Calculated properties

Crystal; Space group; Case; Method; Result; measured
hexagonal Hf2TiMnAl3; P6mm; -; PET-OMat-S (machine-learned potential); "S-wave velocity of the polycrystalline material 2.846 km s⁻¹; Debye temperature (elastic) 367.5 K"; -
CoCuAl; I4mm; -; DFT (PBEsol); minimum optical phonon frequency ω_min at the Γ point (imaginary modes negative) 210.4 1/cm; -
tetragonal ScSbS; P4/nmm; -; DFT (PBEsol); "minimum optical phonon frequency ω_min at the Γ point (imaginary modes negative) 48.81 1/cm; ρ_ph(300 K) in the ab plane 8.786 μΩ cm; phonon-limited electrical resistivity ρ_c at 300 K 200.6 μΩ cm; electron-phonon coupling constant λ 0.333; electronic mean free path ℓ at 300 K 12.82 nm"; -
chalcopyrite ZnGeN2; -; -; N12; "elastic stiffness coefficient c13 143.7 GPa; elastic stiffness coefficient c33 257.3 GPa; elastic stiffness coefficient c44 148.8 GPa; Poisson's ratio ν_H in the Hill approximation 0.261; isotropic aggregate V_P 7.188 km s⁻¹; S-wave velocity of the polycrystalline material 4.088 km s⁻¹"; -
orthorhombic Mg3ZnO4; Cmmm; biaxially strained by +1.2% in the (001) plane; MS1; "E(ε) − E(0) 3.153 meV atom⁻¹; average of the two in-plane principal stresses (tension taken as positive) 4.250 GPa"; -
Ga3PAs2; Cmc21; -; HSE06 hybrid DFT; computed smallest direct gap 1.721 eV; -
orthorhombic Ta3HfC4; Pmmm; -; HSE06 hybrid DFT; formation energy per atom -0.8 eV/atom; -
monoclinic MgWS4; P2/c; biaxially strained by -4.5% in the (100) plane; r2SCAN meta-GGA; mean atomic volume 20 Å³ per atom; -
rhombohedral CaZrO3; R-3c; with the lattice vectors of SrZrO3; M05-2X; computed smallest direct gap 8.590 eV; -
orthorhombic NiPd2O4; Cmmm; -; GAM; electronic density of states near the Fermi level (within about 0.4 eV) 0.654 states/eV per atom; -
trigonal MgPbZnSe3; P3m1; -; DFT (PBEsol); orientationally averaged effective hole mass (harmonic average) 0.594 m_e; -
cotunnite (PbCl2); -; pressure: 2 GPa; GLLB-SC; computed VBM–CBM gap 6.1 eV; PbCl2 (orthorhombic, Pnma) at ambient pressure: band gap 4.88 eV (298 K)